Computed values

Task: estimate the PBEsol ΔSCF on r2SCAN+rVV10 geometries result for a surface Ta atom (bonded to 5 N, and to Cl of the adsorbate; 0.5 Å below the adsorbate-free surface's top heavy atom) beside reacted SiH3Cl (split into SiH2 (on N and Ta), H (on Ta) and Cl (on Ta)) on clean c-TaN(100) with a distorted structure (adsorbate coverage of 0.65 per nm²) (remark: its lab check passed, but had no case like this; the thin slab distorts; the surface is metastable, as it has a lower form; the slab is probably too thin, so it may be 0.4 eV off; other products may be lower).
Answer: XPS chemical shift of Ta 4f7/2 from the substrate component -0.08 eV

Q: What does PBEsol ΔSCF on r2SCAN+rVV10 geometries give for a Ta atom (in Cl3Ta; bonded to 3 Cl, and to 3 O of the surface) of the adsorbed product of the step O-H* + O-TaCl4* → (O)2TaCl3* + HCl (earlier: TaCl5 binds at O-H and loses Cl as HCl) on hydroxylated α-Al₂O₃(0001) surface with 15.3 bridging OH groups per nm² (adsorbate coverage of 0.73 per nm²) (remark: not checked against measurements; the product may have lower forms; less sure for a transition metal in a compound)?
A: The Ta 4f7/2 core-level shift with respect to Ta bound to 5 Cl atoms in gaseous TaCl₅ is -3.25 eV.